Simulation summary

According to DFT (r2SCAN), Pd in dilute solid solution in hexagonal TaB₂ (remark: it replaces Ta; with a chemical potential of -1.32 eV for the replaced atom) has an enthalpy of dissolution of the solute from its elemental form of 1.28 eV.